First-principles data

BGa₃Al₃Sb₇ (R3m, #160)
functional: PBEsol
formation energy from the elements: 0.04 eV per atom

Nb₃CrAl₂Si₂ (P3m1, #156)
functional: PET-OMat-S (machine-learned potential)
formation energy from the elements: -0.05 eV per atom

Ba2PdAg3Ga4 (P-4m2)
functional: r²SCAN+SOC
formation energy from the elements: -0.39 eV per atom

Ca₅Se₂I₆ (C2/m, #12)
functional: LDA
remark: doubtful: it includes the strain energy of another functional's geometry
formation energy from the elements: -1.94 eV per atom

Th₂ZrO₆ (P3̄m1, #164)
functional: r2SCAN
formation energy from the elements: -4.03 eV per atom

BaSrLa₂N₂O₂ (R3m, #160), 30% unlike-species pairs, R3m ordering
functional: PBEsol
formation energy from the elements: -2.00 eV per atom

La₄SnTe₄ (C2/m, #12)
functional: r2SCAN
formation energy from the elements: -1.67 eV per atom

Ni₅GaAs (P4/mmm, #123)
functional: rMS-RPBEl
formation energy from the elements: -0.32 eV per atom

LuNiIn₂ (Cmcm, #63)
functional: r2SCAN
remark: doubtful: it includes the strain energy of another functional's geometry
formation energy from the elements: -0.48 eV per atom

Mg₄In₃Cd (P4/mmm, #123)
functional: PBEsol
formation energy from the elements: -0.13 eV per atom

Ni₅PbGe (P4/mmm, #123)
functional: PBEsol
formation energy from the elements: -0.04 eV per atom

NbWPtCu (Pmm2)
functional: r2SCAN
formation energy from the elements: -0.11 eV per atom

In₂B₂As₃P (Fmm2, #42)
functional: RPA@r²SCAN
formation energy from the elements: 0.07 eV per atom

Fe2Pt7 (P-31m)
functional: PBEsol
formation energy from the elements: -0.14 eV per atom

Pd₅AgSe (P4/mmm, #123)
functional: SevenNet-0 (machine-learned potential)
formation energy from the elements: -0.14 eV per atom

NbMoWPt₂Si₆ (P1, #1), 100% unlike-species pairs, P1 ordering
functional: PBEsol
formation energy from the elements: -0.39 eV per atom

ZnGe₃C₂ (P3m1, #156)
functional: PET-MAD-S 1.6 (machine-learned potential)
formation energy from the elements: 0.78 eV per atom

InNiSb (F4̄3m, #216)
functional: WC
formation energy from the elements: -0.19 eV per atom

Ge₂SnS₂Te (P3̄m1, #164)
functional: MACE-MPA-0 (machine-learned potential)
formation energy from the elements: -0.22 eV per atom

Sc₄SbS₂ (Cmcm, #63)
functional: r²SCAN+SOC
remark: doubtful: it includes the strain energy of another functional's geometry
formation energy from the elements: -1.61 eV per atom

SrCd₅Se₆ (C2/m, #12)
functional: r2SCAN
formation energy from the elements: -0.92 eV per atom

HfZrCo₂Pd₂Zn₂ (P4̄m2, #115)
functional: HSE06
remark: doubtful: it includes the strain energy of another functional's geometry
formation energy from the elements: -0.33 eV per atom

CaNiCl₆ (R3̄, #148)
functional: r2SCAN
formation energy from the elements: -1.27 eV per atom

Hf₄Ir₃Au (Pm, #6)
functional: HSE06
formation energy from the elements: -0.94 eV per atom